DFT results

ωB97M-V//ωB97X-D3(BJ) run on I⁻ production by DEA to gas-phase PbI2 with PbI as the neutral fragment (remark: not checked against measurements) finished: thermochemical reaction threshold ΔE(0 K) = -0.75 eV
rev-vdW-DF2 run on the reaction BBB* → B2* + B* on Al/Sc-terminated Al3Sc(111) (remark: not checked against measurements; the surface itself rearranges; an adsorbed atom has sunk below the surface) finished: reaction energy with each species adsorbed separately = -0.89 eV
B2GP-PLYP-D3(BJ)//ωB97X-D3(BJ) run on gas-phase EI fragmentation IrBr(CO) + e⁻ → [Ir(CO)]⁺ + Br + 2e⁻ (remark: not checked against measurements) finished: thermochemical reaction threshold ΔE(0 K) = 11.52 eV
r2SCAN-D4//ωB97X-D3(BJ) run on gas-phase dissociative electron attachment e⁻ + HMe-amd → CH3NHC(CH3)NCH2⁻ + H, parent molecule: N,N'-dimethylacetamidine (remark: not checked against measurements) finished: thermochemical reaction threshold ΔE(0 K) = 3.45 eV
rev-vdW-DF2 + harmonic transition-state theory run on inward diffusion of O at the Al/Co-terminated CoAl(110) surface, 1.5 O atoms/nm², from its most stable site up to 2.15 Å deep to that 2.15 to 4.3 Å deep (remark: not checked against measurements) finished: log10 of the rate coefficient in 1/s at 200 °C = 5.0, log10 of the rate coefficient in 1/s at 300 °C = 6.4, log10 of the rate coefficient in 1/s at 400 °C = 7.4
DFT-PBEsol run on w-AlN:Gd with Gd at 8.33% of cation sites, (0001) thin film under +2% biaxial strain, one quasirandom Al44Gd4N48 supercell (remark: the same calculation in r2SCAN+rVV10 missed its lab check) finished: squared thickness-mode coupling factor k_t² = 14.8 %
optB88-vdW//rev-vdW-DF2 run on Ru(OH)* → Ru* + OH* on the Al-terminated (100) surface of RuAl (remark: the same calculation in rev-vdW-DF2 missed its lab check) finished: barrier height from the adsorbed reactant to the transition state = 0.15 eV
DFT (LDA) run on Ruddlesden–Popper (RP) compound Sr5Ti4O13, (001) film clamped to the lattice of SrMoO3, space group Cmc21, the ideal Ruddlesden-Popper cell's axes a ≤ b (remark: the same calculation in r2SCAN+rVV10 missed its lab check; the cell is polar, so this may be a frozen ferroelectric's response; r2SCAN+rVV10 missed a lab check of how strain shifts anatase's soft mode) finished: frequency of the a-polarised soft phonon = 50 cm-1, ω_soft (E ∥ b) = 50 cm-1, c-axis soft-mode frequency = 176 cm-1, relative contribution of the soft mode to the lattice dielectric constant along a = 0.14, soft-mode share of the b-axis lattice permittivity = 0.14, proportion of the ionic dielectric response along c arising from the soft phonon = 0.13
CCSD(T)//ωB97X-D3(BJ) run on splitting of a free WOS2 molecule into neutral WOS and S fragments (remark: not checked against measurements; some of this molecule's thresholds have a large triples correction; a ground state's spin is unsure) finished: bond dissociation energy at 0 K = 4.68 eV
DFT-HSE06 run on GaN, germanium–vacancy defect pair (GeGa–VGa), charge 0, spin 1, about C1 symmetry, nucleus: N with 3 Ga at 1.92 to 1.93 Å, with the most spin finished: isotropic part of the nitrogen-14 hyperfine tensor = 18.3 MHz, axial part b of the ¹⁴N hyperfine interaction (A∥ = a_iso + 2b) = 19.3 MHz, e²Qq/h (¹⁴N) = 4.20 MHz, quadrupolar asymmetry parameter ηQ = 0.03, net spin within the atom's Voronoi cell = 0.850 electrons, s-orbital spin population in the atom's PAW sphere = 0.024 electrons
RPBE on rescaled rev-vdW-DF2 geometries run on As in place of one Si atom in the top plane of the Si-terminated MnP-type RhSi(011) surface, lattice constants ordered b < a < c (remark: the same calculation in rev-vdW-DF2 missed its lab check on pure metals) finished: As-on-Si defect formation energy E_f (chemical potentials: gas-phase AsH3 − 3/2 H2 for As, elemental solid for Si) = -0.37 eV, energy change on moving the impurity to this site from an equivalent site 4.2 Å below the surface = -0.77 eV
vdW-DF2 run on SiF4 on bare NiSi(010), Miller indices referred to the Pnma cell with b as the short axis, coverage 0.89 per nm², reacted: split into SiF3 (on Si) and F (on Si), 1 Si-F bond opened (remark: not checked against measurements; the thin slab distorts; the surface is metastable, as it has a lower form; other products may be lower) finished: reactive adsorption energy from the gas (negative if exothermic) = -0.86 eV
one-shot HSE06 on r2SCAN+rVV10 orbitals and geometries run on freestanding (001)-oriented tetragonal Hf0.5Zr0.5O2 (P42/nmc) thin film with a thickness of 6 cation layers, indices based on a 3.6 × 3.6 × 5.2 Å unit cell, layered Hf/Zr ordering, 1 adsorbed HF per face, 26 Å² surface cell (remark: not checked against measurements) finished: energy of the parent bulk crystal relative to the bulk monoclinic (P21/c) phase = 125.5 meV per cation
ωB97X-D3(BJ) run on the reactant complex of the gas-phase ligand exchange TaCl5 + SiH3N(CH3)2 → Ta(N(CH3)2)Cl4 + SiH3Cl, singlet finished: Si–Cl distance (bond formed in the reaction) = 3.10 Å, MBO(Si–Cl) for the bond formed during the reaction = 0.08
ωB97X-D3(BJ) run on the product complex of the gas-phase ligand exchange BBr3 + AlH(CH3)2 → BHBr2 + Al(CH3)2Br, singlet finished: entropy with respect to the infinitely separated reactants (298 K, 1 bar) = -169.0 J/(mol K), Br···Al separation in the additional bonding contact between the reactants = 2.46 Å, bond order (Mayer) of the additional Br···Al bonding interaction between the reactants = 0.59, Hirshfeld charge of the first reactant fragment = -0.04 e
LAK on r2SCAN geometries run on amorphous In-Ga-Zn oxide (In:Ga:Zn = 1:2:1), O atom (bonded to 3 Ga at 1.87 to 2.00 Å), defect-free, quenched sample 3 (remark: such values missed their lab check; a learned potential made the glass) finished: nuclear quadrupole coupling constant C_Q of ¹⁷O = 5.47 MHz
r2SCAN+rVV10 run on orthorhombic antipolar Hf0.5Zr0.5O2 (space group No. 61, Pbca) containing gallium on 6.25% of its cation sites and charge-balancing oxygen vacancies on 1.56% of its O sites, on a (111) polar-phase template at -3% epitaxial strain, in its own energetically favored orientation, one Hf15Zr15Ga2O63 quasirandom configuration finished: average QTAIM atomic charge of Ga = 2.01 e, average QTAIM atomic charge of Hf = 2.72 e, average QTAIM atomic charge of Zr = 2.68 e, average QTAIM atomic charge of O = -1.35 e
PBEsol at r2SCAN's lattice run on monoclinic HfO2, carbon–tin defect pair (CO–SnHf), charge +4, at a 3-fold site of O, C1 symmetry, local vibrational mode: the 2nd highest of 3 (remark: its lab check passed, but had no case like this) finished: harmonic frequency = 1349 cm-1
PBEsol on rescaled r2SCAN geometries run on Al2Cu (space group I4/mcm), freestanding 1.35-nm-diameter nanowire oriented along the [110] direction, 84 atoms/cell, cell formula Al56Cu28 (remark: this method missed its lab check on elements' work functions) finished: work function Φ = 4.27 eV
transition-state theory on rev-vdW-DF2//r2SCAN+rVV10 run on Si(111) with a monolayer of F (one on each outermost Si atom), etch step (*Si)SiF3 + HCl(g) → *SiH + SiClF3(g) (HCl breaking the last Si-Si back bond; once the site has reacted with 2 F2), cell area 1.15 nm² (remark: r2SCAN+rVV10 missed its lab check on barriers; a lower path may exist; an adsorbed atom starts beneath the surface; other bonds change too) finished: log₁₀ of the barrier-crossing rate (s⁻¹ per free site) from the gas phase at 25 °C and 1 Torr = -20.1, log₁₀ of the barrier-crossing rate (s⁻¹ per free site) from the gas phase at 250 °C and 1 Torr = -10.3, log₁₀ of the barrier-crossing rate (s⁻¹ per free site) from the gas phase at 600 °C and 1 Torr = -4.9
r2SCAN ΔSCF on r2SCAN+rVV10 geometries run on Mo(110) surface with a 1/2 ML (2×1) oxygen overlayer in threefold sites, surface Mo atom (bonded to O and 10 Mo, and to N of the adsorbate; 0.9 Å below the adsorbate-free surface's top heavy atom) beside reacted Ta(NMe2)5 (split into C8H24N4Ta (on Mo and O) and C2H6N (on Mo)), areal coverage of 0.89 per square nanometer (remark: its lab check passed, but had no case like this; other products may be lower) finished: Mo 3d5/2 core-electron binding energy (CEBE) from EF on a scale anchored to one measured line = 228.15 eV, ΔBE(Mo 3d5/2) vs. the substrate peak = 0.25 eV, initial-state contribution to the Mo 3d5/2 core-level shift relative to the substrate peak = 0.40 eV, relaxation contribution to the Mo 3d5/2 chemical shift with respect to the substrate peak = -0.15 eV
rev-vdW-DF2 run on reaction SiCH3* → CH3* + Si* on Si-terminated tetragonal MoSi2(112) finished: length of the breaking C-Si bond in the transition state = 2.12 Å, abs(ν_imag) at the TS, rigid slab = 176 cm-1, Bader charge on the adsorbate in the transition state (net) = -0.14 e, ZPE correction to Ea,fwd = -0.05 eV
DFT (LDA) run on AlN (wurtzite, P6_3mc), (0001) epitaxial film, in-plane biaxial strain -2% (remark: not checked against measurements) finished: piezoelectrically stiffened longitudinal sound velocity along the c axis = 11.48 km/s
r2SCAN with HSE06 band edges run on 4H-SiC (space group P63mc), Cu on C's site, on the 2a site with 4 Si neighbours at a mean 1.89 Å (remark: less sure for a partly filled d or f shell; a charge may not be stable; the host's gap may be too narrow; this method missed its lab check) finished: (2+/+) CTL above the VBM = 1.34 eV, (2+/+) CTL below the CBM = 1.79 eV, (−/2−) CTL above the VBM = 3.08 eV, (−/2−) CTL below the CBM = 0.06 eV
r2SCAN+rVV10 run on perovskite-type SrTiO3 in which barium replaces 3 of the strontium atoms in 4 formula units, lowest arrangement found, (001) film at +3% biaxial strain, space group Pmm2, pseudocubic axes a ≤ b (remark: this method missed its lab check; for one orientation of the dopants; the cell is polar, so this may be a frozen ferroelectric's response; r2SCAN+rVV10 missed a lab check of how strain shifts anatase's soft mode; omits the quantum motion that keeps real SrTiO3 non-polar) finished: frequency of the a-polarised soft phonon = 150 cm-1, ω_soft (E ∥ b) = 150 cm-1, c-axis soft-mode frequency = 198 cm-1, relative contribution of the soft mode to the lattice dielectric constant along a = 0.20, soft-mode share of the b-axis lattice permittivity = 0.20, proportion of the ionic dielectric response along c arising from the soft phonon = 0.79
RPBE on r2SCAN+rVV10 geometries run on one Bi atom on free-standing monolayer 1H-WSe2 with two neighbouring Se vacancies in the upper face (remark: not checked against measurements) finished: Eb(top→bottom) through the sheet, referenced to the landing site = 6.33 eV, bottom-to-top penetration barrier (Eb) from the as-landed adsorbed state = 4.25 eV
LDA on r2SCAN+rVV10 geometries run on free-standing (100) slab of polar orthorhombic (Pca21) HfO2 with 6 cation layers, polar axis [001], bare (1×2) slab, 2 Y on Hf sites and 1 oxygen vacancy per 51 Å², dopants in the 2nd cation layer (remark: not checked against measurements) finished: dissolution energy of bixbyite Y2O3 with displaced host cations forming monoclinic HfO2 = 0.342 eV per Y, vacuum-level offset of the doped film minus that of the undoped film (dopant-side face relative to the opposite face) = -0.48 eV
ωB97M-V//ωB97X-D3(BJ) run on gas-phase oxidative addition Ir(acac)(cod) + NH3 → IrH(acac)(NH2)(cod), acac: acetylacetonate, cod: 1,5-cyclooctadiene (remark: this method missed its lab check on transition metals' reaction enthalpies; a species has a lower, rearranged form) finished: ΔH of reaction at 298 K = 52.6 kJ mol⁻¹, Gibbs free energy change for the reaction at 100 °C and 1 bar = 110.3 kJ mol⁻¹, Gibbs free energy change for the reaction at 200 °C and 1 bar = 125.7 kJ mol⁻¹, Gibbs free energy change for the reaction at 300 °C and 1 bar = 140.9 kJ mol⁻¹, Gibbs free energy change for the reaction at 400 °C and 1 bar = 155.9 kJ mol⁻¹
ωB97M-V/C-PCM//B3LYP-D4 run on the aqueous cleavage of the Si-O bond of Si(OSiH3)(CH3)2-OSiH3 (a cluster model of a low-k organosilicate) by water, 3 further explicit waters, in pure water, associative path (remark: this method missed its lab check; the change with temperature is unreliable) finished: log10 of the per-bond transition state theory rate in s⁻¹ at 80 °C in pure H2O = -9.1, log10 of the per-bond transition state theory rate in s⁻¹ at 160 °C in pure H2O = -6.8
r2SCAN-D4//ωB97X-D3(BJ) run on the gas-phase dissociative electron attachment e⁻ + Zn(SiH3)2 → Zn(SiH3)⁻ + SiH3 (remark: not checked against measurements) finished: thermochemical reaction threshold ΔE(0 K) = 1.48 eV
r2SCAN+rVV10 run on tBuOH adsorbed on bare cubic TaN(100), distorted, molecular adsorption, coverage 0.65 nm⁻² (remark: this method missed its lab check; the thin slab distorts; the surface is metastable, as it has a lower form) finished: adsorbate binding energy Eb (more negative = stronger binding) = -1.36 eV
transition-state theory on r2SCAN+rVV10 run on OH-terminated anatase TiO2(001) with 4.7 terminal OH groups per nm², reaction O-Ti(OiPr)3* + O3 → O-Ti(OiPr)2(OCMe2-OOOH)* (oxidant's insertion; following O-H* + Ti(OiPr)4 → O-Ti(OiPr)3* + iPrOH; the grafted Ti is bonded to one O and one OH of the surface), 1.28 nm² supercell (remark: not checked against measurements; one determinant describes ozone poorly) finished: log10 r (r in s⁻¹ per free site), from the gas phase at 1 Torr and 300 °C = 4.8, log10 r (r in s⁻¹ per free site), from the gas phase at 1 Torr and 400 °C = 4.4